Calculated properties

La3Mn2Sb3O14 (space group R-3m), (10-14) surface plane, top layer a half-occupied layer of O, then La2Sb2O6, from the bulk band edges / r2SCAN+U / ionization potential (IP) 5.6 eV
PdPoCl2 (space group P21/m) / r2SCAN+rVV10 / layer exfoliation energy 21.8 meV/Å² / exfoliation energy 72 meV/atom / ionisation energy I of the free-standing layer 7.24 eV